Simulation summary

| compound | symmetry | functional | result |
|---|---|---|---|
| orthorhombic Sc$_5$Pt$_4$Ge$_6$ | Immm | r²SCAN | formation enthalpy -1.00 eV/atom |
| tetragonal AlTa$_2$O$_6$ | P4$_2$/mnm | HSE06 | theoretical smallest direct gap 1.54 eV |
| CsCl-type RuSi | Pm-3m | r²SCAN | average volume per atom 12.4 Å³/atom |
| hexagonal LuZn$_3$As$_3$ | P6$_3$/mmc | HSE06 | magnetic moment 0.00 μB per atom |